Calculated properties

1. MoSi2 (moly disilicide), [1-10] step on the (110) surface, C11b structure, unreconstructed, one layer high, from the vicinal (1 1 -1) surface with terraces 7.8 Å wide, lowest-energy edge termination in PBEsol at midway chemical potentials, whose least coordinated atom is Si with 5 neighbours, with 1 more Si atom per period than the crystal and its terraces would have, mean over the Si atoms with 8 neighbours within 3.13 Å: DFT (PBEsol) atomic shift from the bulk-truncated position perpendicular to the vicinal plane (positive toward the vacuum) -0.01 Å, average bond length change relative to bulk -0.2 %
2. Ge–N bond cleavage in Ge(OH)3-NHGe(OH)3 (a cluster model of an oxidized germanium nitride surface) by HF in aqueous solution, 3 additional explicit H₂O, etchant at 1 mol L⁻¹, associative reaction path: r2SCAN-D4/SMD//B3LYP-D4 (remark: this method missed its lab check) ΔG(separated reactants → reactant complex) at 25 °C 2.9 kJ mol⁻¹, G_rel of the Ge–F bond-forming, H-transfer transition state TS1 (25 °C, zero at separated reactants) 14.2 kJ mol⁻¹, ΔG(INT1, adduct) at 25 °C relative to separated reactants 4.1 kJ mol⁻¹, Gibbs free energy of the second transition state (H transfer) relative to the separated reactants at 25 °C 5.5 kJ mol⁻¹, second-intermediate free energy referenced to the free reactants (adduct, 25 °C) -30.5 kJ mol⁻¹, G_rel of the 3rd TS (Ge-N bond-breaking step, T = 25 °C, zero at isolated reactants) -8.8 kJ mol⁻¹
3. Ni4 Sc1 Sn1 (F-43m, #216), r²SCAN geometry: r2SCAN with spin–orbit coupling resistivity–mean free path product, constant-λ approximation 15.0 ×10⁻¹⁶ Ω m²
4. gas-phase reaction AlMe3 + H2S → AlMe2(SH) + CH4: transition-state theory on ωB97M-V//PBE0-D3(BJ) (remark: not checked against measurements; the barrier from the reactants' complex may be much higher) log10(k′/s⁻¹), with k′ the pseudo-first-order rate constant at 100 Pa co-reactant and 200 °C -0.3, log10(k′/s⁻¹), with k′ the pseudo-first-order rate constant at 100 Pa co-reactant and 300 °C 0.3, log10(k′/s⁻¹), with k′ the pseudo-first-order rate constant at 100 Pa co-reactant and 400 °C 0.7
5. overlayer of NH2 species on the ScSi(010) slab terminated by both Sc and Si atoms (bulk axes c < a < b), supercell area of 1.16 nm²: optB88-vdW//rev-vdW-DF2 (remark: not checked against measurements; the surface itself rearranges; may be far too high, as forms that rebuild the surface were set aside) mean energy of formation per adsorbate from NH3(g) and H2(g) at 12.0 per nm² -0.81 eV, mean energy of formation per adsorbate from NH3(g) and H2(g) at 12.9 per nm² -0.74 eV, mean energy of formation per adsorbate from NH3(g) and H2(g) at 13.8 per nm² -0.64 eV
6. interstitial H in amorphous In-Ga-Zn-O with an In:Ga:Zn atomic ratio of 3:1:2, averaged over samples, Fermi level at EC, chemical potential from ½H2: HSE06 (relaxed in HSE06) (remark: a learned potential made the glass; the activation energy is too high, to judge by measurements) formation energy of the most stable site plus percolation barrier for migration, charge +1 0.04 eV
7. NiSi (nickel monosilicide) (Pnma, #62), isolated 0.84 nm thick (001) slab, 12 atomic planes, both sides ending in Si 0.59 Å above the adjacent Ni plane as cut, ordered N overlayer adsorbed on the upper side at 5.9 atoms nm⁻², current in the [100] direction at 300 K: RPBE on rescaled r2SCAN geometries (remark: not checked against measurements) ballistic electrical conductance per unit transverse length 4.51 G₀/nm, conductance per unit cross-section in the ballistic limit 0.411 ×10¹⁵ S/m², ballistic conductance per unit area relative to bulk 0.645, electrical conductivity normalized to the bulk value for the same constant relaxation time 0.280
8. a free-standing (101) film of 16 cation layers cut from polar orthorhombic (Pca21) Hf0.5Zr0.5O2, polar axis c, Hf and Zr in alternate planes, bare: r2SCAN+rVV10 (remark: not checked against measurements; it may have no barrier to the lower form; only metastable) cation interlayer distance d_7,8, counted from the positive polar face 1.838 Å, cation interlayer distance d_8,9, counted from the positive polar face 1.839 Å, cation interlayer distance d_9,10, counted from the positive polar face 1.837 Å, cation interlayer distance d_10,11, counted from the positive polar face 1.843 Å, cation interlayer distance d_11,12, counted from the positive polar face 1.842 Å, cation interlayer distance d_12,13, counted from the positive polar face 1.825 Å
9. gas-phase dissociation Ir(acac)(CO)2 → Ir(CO)2 + acac, acac: acetylacetonato: r2SCAN-D4//ωB97X-D3(BJ) (remark: not checked against measurements) energy required to break the bond at T = 0 K 4.69 eV
10. clean ruthenium (0001) surface, reaction HfCp(NMe2)3 → Hf(C5H5)(NMe2)2* + NMe2* (HfCp(NMe2)3 = (cyclopentadienyl)tris(dimethylamido)hafnium) at a full inhibitor layer of pyridine (bound by pyridine → pyridine*; 2.5 per nm²), 1.57 nm² periodic slab, gas held at 10 Pa: transition-state theory on rev-vdW-DF2//r2SCAN+rVV10 (remark: not checked against measurements; the inhibitors move aside, over an unknown barrier; with estimated vibrations) base-10 logarithm of the unimolecular rate constant from the adsorbed state in s⁻¹ at 250 °C -8.0
11. initially bare c-TaN(100), with 2.6 N per nm² each exchanged for 3 Cl, 0.77 nm² supercell: r2SCAN+rVV10 (remark: r2SCAN+rVV10's magnetism here may be an artefact; the starting surface has a lower form) work function Φ 5.59 eV, Δφ vs. the unmodified surface 2.47 eV
12. Ti-on-Ru substitutional defect at a CsCl-type RuAl Σ5 (310)[001] symmetric tilt CSL boundary, segregant areal density 1.18 nm^-2: r2SCAN + Landauer transport (remark: this method missed its lab check on pure metals' clean boundaries; may not be converged) impurity-induced excess boundary resistance (resistance × area) 0.010 fΩ m², RA 2.40 fΩ m², average probability of electron reflection 75.8 %, Landauer conductance per unit cross-sectional area 0.3160 ×10¹⁵ S/m²
13. 4-formula-unit SrTiO3 perovskite supercell with 1 Hf substituted for Ti, coherently strained (110) film, biaxial ε∥ = +2%, P1 symmetry, referred to pseudocubic axes with b ≥ a: DFT-LDA (remark: the same calculation in r2SCAN+rVV10 missed its lab check; for one orientation of the dopants; the cell is polar, so this may be a frozen ferroelectric's response; r2SCAN+rVV10 missed a lab check of how strain shifts anatase's soft mode; omits the quantum motion that keeps real SrTiO3 non-polar) a-axis soft-mode frequency 50 1/cm, frequency of the soft mode polarized along b 95 1/cm, c-axis soft-mode frequency 159 1/cm, fractional soft-mode contribution to ε_ion along a 0.29, fraction of the b-axis ionic permittivity due to the soft mode 0.17, soft-mode fraction of the ionic dielectric constant along c 0.12
14. amorphous InGaZnO4 of low density (5.53 g/cm³), In atom (with a share of the trapped electrons; neighbours O at 2.06, 2.15 and 2.49 Å; nearest metal Zn at 2.56 Å; 1.89 Å from the defect) at an O vacancy holding one H (charge -1; as H on metal; the missing O was bonded to 1 In and 2 Zn; nearest metals Zn at 1.2 Å, In at 1.9 Å, Zn at 2.1 Å, Ga at 3.1 Å and Zn at 3.7 Å): r2SCAN meta-GGA (remark: such values missed their lab check, which had only other elements; a learned potential made the glass; metals trap two of the electrons, and in HSE06 such forms are almost never as stable as charge +1; includes a lasting rearrangement of the glass; the sign means little, as η is near 1) QCC C_Q for In-115 -503 MHz, ηQ 0.99
15. reaction of VOCl3 with Si2H6 to form VO(SiH3)Cl2 and SiH3Cl in the gas phase: transition-state theory with Eckart tunneling on ωB97M-V//ωB97X-D3(BJ) (remark: not checked against measurements) log₁₀ reaction probability per collision (100 °C, high-pressure limit) -24.2, log₁₀ reaction probability per collision (200 °C, high-pressure limit) -20.2, log₁₀ reaction probability per collision (300 °C, high-pressure limit) -17.6, log₁₀ reaction probability per collision (400 °C, high-pressure limit) -15.8
16. the gas-phase ion-pair formation e⁻ + SnMeEt → SnMe⁺ + C2H5⁻ + e⁻: B2GP-PLYP-D3(BJ)//ωB97X-D3(BJ) (remark: not checked against measurements) thermodynamic threshold (T = 0 K) 9.21 eV
17. monoclinic HfO2 (P21/c), Cu on Hf's site, charge -1, spin 1, about C1 symmetry: r2SCAN on HSE06 geometries (remark: the ground state is unsure) combined contribution of all copper atoms to the net spin magnetisation 0.98 electrons, combined contribution of all hafnium atoms to the net spin magnetisation 0.01 electrons, combined contribution of all oxygen atoms to the net spin magnetisation 1.02 electrons
18. Si2N2O (Cmc21), P on Si's site, charge 0, spin 1/2, about C1 symmetry, nucleus: O with 1 Si at 1.65 Å and 1 P at 1.69 Å, 1.69 Å from the atom with the most spin: HSE06 hybrid DFT (remark: this charge is never the stable one) atomic p spin population ρp (PAW sphere) 0.118 electrons
19. one K atom on substrate-free graphene with a V6 hole (one C6 ring removed) and one F attached to each of its 6 rim atoms, landing site, 72 atoms in the sheet supercell: r2SCAN+rVV10 φ on the metal-atom side 2.30 eV
20. Al-Ta co-doped m-Hf0.5Zr0.5O2 (P21/c), 6.25 cat% Al and 6.25 cat% Ta, lattice-matched to the polar phase's (001) plane under +2% biaxial strain, own minimum-energy orientation, cation disorder from a single Hf14Zr14Al2Ta2O64 SQS: r2SCAN+rVV10 (remark: not checked against measurements) theoretical bandgap energy (counting any defect levels) 4.10 eV
21. pair of neutral Si and Mo atoms in vacuum, lowest-energy electronic solution found: scalar-relativistic r2SCAN HOMO energy at 1.1 Å -3.84 eV, HOMO energy at 1.2 Å -3.09 eV, HOMO energy at 1.3 Å -3.51 eV, HOMO energy at 1.4 Å -3.83 eV, HOMO energy at 1.5 Å -4.09 eV, HOMO energy at 1.6 Å -4.30 eV
22. amorphous Si3N4, reaction Si-N + HCl → Si-Cl + H-N of one molecule with one Si-N bond, at one 1.74 Å bond picked for a low transition state, with the attacked Si bonded to 4 N, and the leaving N to 3 Si at angles of 91° and 124° to the bond: r2SCAN+rVV10 (remark: a learned potential made the glass; the molecule falls apart with no barrier; the attacked bond doesn't fully break) ΔE_ZPE for the reaction (starting from the free gas and the empty glass) 0.19 eV
23. TS2 for NH3-assisted Si–N hydrolysis of Si(NHSiH3)2F-NHSiH3 (Si3N4 cluster model) in water, 3 further explicit waters, etchant at 1 mol/L, associative path; at this point: H transfer: ωB97M-V/SMD//B3LYP-D4 Si–N(leaving group) Wiberg bond index 0.57, IAO partial charge of the central Si 1.77 e, IAO-derived partial atomic charge on the N being displaced -1.03 e
24. Al3Zr (zirconium trialuminide) (Pm-3m, #221), antisite mixing between the sublattices, long-range order parameter S = 0.74, with 1 fully ordered and 0 fully disordered, static lattice, directionally averaged: PBEsol + Kubo-Greenwood (remark: not checked against measurements) residual electrical resistivity 107 μΩ·cm